Calculated properties

Formula & Space group & Theory & Remark & Energy relative to the composition-weighted average of CaSn$_3$Se$_4$ and CaSn$_3$S$_4$ in their Pm-3m forms [meV/atom] \\
\hline
CaSn$_3$Se$_3$S & Pm-3m, No. 221 & MACE-MPA-0+D3(BJ) (machine-learned potential) & doubtful: the cell and its end members may not have kept one structure & 7.434 \\
CaSn3Se2S2 & P4/mmm & DFT-PBE & doubtful: the cell and its end members may not have kept one structure & 18.15 \\